mBEEF run on monoclinic K2NaInBr4 (#10), point defect Pb_Na, 1 out of 4 finished: net spin moment of the cell = 0.998 μB, largest spin moment on one atom = 0.323 μB